r²SCAN run on Ag₂NbO₆Ta in R3, no. 146 finished: electronic permittivity = 6.04, lowest optical vibration = 66 cm⁻¹, highest vibration at Γ, with the longitudinal shift = 908 cm⁻¹, largest principal refractive index = 2.48, largest principal Born charge of Ta = 8.42 e
linear response in PBEsol run on CdNZr₃ in Pm3̄m, no. 221 finished: electron-phonon coupling λ = 0.40
r²SCAN run on Na₃O₄V in P4̄3m, no. 215 finished: formation energy = -2.3 eV/atom; vs experiment: Na3O4V (phase not stated): formation enthalpy -1768 kJ/mol, or -2.2904 eV/atom (298 K)
r²SCAN+rVV10 run on Bi₂LiNa₅ in R3̄m, no. 166 finished: net magnetic moment = 0.0 μB/atom
Boltzmann equation in r²SCAN, with Te's mass set to 209 run on O₂PrSmTe in P4/nmm, no. 129, temperature: 300, mass of: Te, mass: 209.0 finished: share of the lattice thermal conductivity that is tunnelling between modes at 300 K by the Boltzmann equation in r2SCAN, with one element's mass changed = 2 %, share of the heat-carrying phonons' scattering that is by four-phonon collisions at 300 K by the Boltzmann equation in r2SCAN, with one element's mass changed = 9 %, free path beyond which half of the heat is carried at 300 K by the Boltzmann equation in r2SCAN, with one element's mass changed = 9.0 nm
vdW-DF3-opt2 run on 2H-PbI2 in P-3m1 finished: density = 6.10 g/cm³, energy above competing phases = -625 meV/atom; vs experiment: density 6.16 g/cm³ (hexagonal (brucite type))
r²SCAN run on LiMoNbO₆ in R3, no. 146 finished: largest coupling of a longitudinal thickness vibration = 51.2 %, largest longitudinal piezoelectric strain coefficient = 147.7 pC/N, largest longitudinal piezoelectric stress coefficient = 5.53 C/m², largest transverse coefficient e31,f of a clamped film = 8.37 C/m², largest longitudinal piezoelectric voltage coefficient = 122.9 mV m/N, largest harvesting figure e31,f²/ε = 94.3 GPa
r²SCAN+rVV10 run on FHgO₂Se in P1̄, no. 2 finished: volume = 18 Å³/atom